{"compound": "La₁₂Ni₆Pb", "space_group": "No. 204", "method": "r2SCAN+rVV10", "magnetization M [μB/atom]": 0.0}
{"compound": "MgZnSi2As4", "space_group": "I-4", "method": "HSEsol", "magnetization M [μB/atom]": 0.0}